Simulation summary

With rSCAN, we obtain for Al5 B1 P6 (Cm) (remark: doubtful: it includes the strain energy of another functional's geometry) an enthalpy of formation of -0.6 eV atom⁻¹.
With SevenNet-l3i5 (machine-learned potential), we obtain for AgSnF6 (silver tin fluoride) (P-1) an enthalpy of formation of -2.0 eV atom⁻¹.
With PBE+D3, we obtain for a two-dimensional crystal of SnCdO2 (tin cadmium oxide) (remark: doubtful: it includes the strain energy of another functional's geometry) an enthalpy of formation of -0.9 eV atom⁻¹.
With PBE+D3(BJ), we obtain for NbSe2 (niobium selenide) (P63/mmc) an enthalpy of formation of -0.9 eV atom⁻¹.
Calculations on wurtzite AlSb with DFT (PBEsol) yield an enthalpy of formation of -0.1 eV atom⁻¹. In experiments on AlSb (F-43m), the formation enthalpy is -12.034 kcal/mol (298 K).
Calculations on Ge1 Pb3 Se4 (Pm-3m) with DFT (PBE) (remark: doubtful: it includes the strain energy of another functional's geometry) yield an enthalpy of formation of -0.4 eV atom⁻¹.
Calculations on HfMoCAs (P3m1) with DFT (PBE) (remark: doubtful: it includes the strain energy of another functional's geometry) yield an enthalpy of formation of -0.3 eV atom⁻¹.
With MS2, we obtain for Sn3Ge5Se7Te (Pm) (remark: doubtful: it includes the strain energy of another functional's geometry) an enthalpy of formation of -0.2 eV atom⁻¹.
With PBEsol+D3(BJ), we obtain for In3GaSe4 (indium gallium selenide) (P3m1) (remark: doubtful: it includes the strain energy of another functional's geometry) an enthalpy of formation of -0.4 eV atom⁻¹.
Calculations on ZnTaNbO6 (zinc tantalum niobium oxide) (P42nm) with DFT (PBEsol) yield an enthalpy of formation of -2.5 eV atom⁻¹.
Calculations on Ga3 Ge1 In1 Te7 (P3m1) with DFT-LDA (remark: doubtful: it includes the strain energy of another functional's geometry) yield an enthalpy of formation of -0.2 eV atom⁻¹.
With DFT (PBEsol), we obtain for Cs2NaBr3 (cesium sodium bromide) (P-3m1) an enthalpy of formation of -1.8 eV atom⁻¹.
With AM05, we obtain for CsRbCl8 (cesium rubidium chloride) (Pc) (remark: doubtful: it includes the strain energy of another functional's geometry) an enthalpy of formation of -0.8 eV atom⁻¹.
With DFT (PBEsol), we obtain for CoCuAl intermetallic (I4mm) an enthalpy of formation of -0.2 eV atom⁻¹.
With SevenNet-l3i5+D3(BJ) (machine-learned potential), we obtain for F5 Li2 O1 Ta1 (P31) an enthalpy of formation of -3.1 eV atom⁻¹.
With DFT (PBE), we obtain for Cd2SSe (P3m1) an enthalpy of formation of -0.6 eV atom⁻¹.
With optB88-vdW, we obtain for Al4 As1 In2 N5 (P3m1) (remark: doubtful: it includes the strain energy of another functional's geometry) an enthalpy of formation of -1.0 eV atom⁻¹.
Calculations on a sheet of HfSSe with PET-OMat-S (machine-learned potential) yield an enthalpy of formation of -1.5 eV atom⁻¹.
Calculations on Cd4ZnTe5 (cadmium zinc telluride) (Imm2) with PBE+D3 yield an enthalpy of formation of -0.5 eV atom⁻¹.
Calculations on PtWS4 (platinum tungsten sulfide) (P2/m) with PET-OMAD-S (machine-learned potential) (remark: doubtful: it includes the strain energy of another functional's geometry) yield an enthalpy of formation of -0.4 eV atom⁻¹.
With r2SCAN+rVV10, we obtain for As1 B3 N2 (P-6m2) an enthalpy of formation of 0.4 eV atom⁻¹.
Calculations on InGaAlP3 (indium gallium aluminum phosphide) (Cm) with r2SCAN meta-GGA yield an enthalpy of formation of -0.5 eV atom⁻¹.
With MACE-MPA-0 (machine-learned potential), we obtain for Ba2TiPbO6 (barium titanium lead oxide) (Amm2) an enthalpy of formation of -2.5 eV atom⁻¹.
Calculations on Cu2CoSnTe4 (C2) with DFT-LDA (remark: doubtful: it includes the strain energy of another functional's geometry) yield an enthalpy of formation of 0.0 eV atom⁻¹.